We ran DD-PBE0 on Ga$_{2}$Al$_{2}$As$_{3}$Sb (Amm2) and found that its calculated band gap is 0.63 eV.